optB88-vdW predicts that Cu6Ag2Ge in Imm2 (remark: doubtful: it includes the strain energy of another functional's geometry) has an energy of mixing ΔE_mix (reference states: Cu8Ge and Ag8Ge, both in space group I4/mmm) of 60.62 meV per atom.